[r²SCAN on HSE06 geometries] β-Si3N4, As_{N}, charge +1, spin 1/2, on the N site with 3 Si at a mean 1.73 Å, about C3h symmetry, nucleus: N with 3 Si at 1.77 Å, 2.79 Å from the atom with the most spin, mean of 2 alike (remark: this charge is never the stable one): e²Qq/h (¹⁴N) = -1.80 MHz, net unpaired spin inside the atomic Voronoi polyhedron = 0.122 electrons
[r²SCAN on HSE06 geometries] wurtzite AlN in P63mc, vacancy of N next to interstitial H, charge -1, spin 1/2, about C1 symmetry, nucleus: N with 4 Al at 1.87 to 1.92 Å, 4.8 Å from the atom with the most spin: e²Qq/h (¹⁴N) = -0.14 MHz, net unpaired spin inside the atomic Voronoi polyhedron = 0.050 electrons